## tungsten sulfide (WS3) (Pbcn)
TM results
electron effective mass: 0.40 m_0

## CaOF (C2/m), (001) in-plane biaxial strain of +3.6%
PBEsol results
electron effective mass: 1.24 m_0